GGA-PBEsol run on zinc-blende InAs (space group F-43m, No. 216), erbium replacing indium, charge state q = 0 finished: distance between Er and its 4 nearest As neighbours = 2.72 Å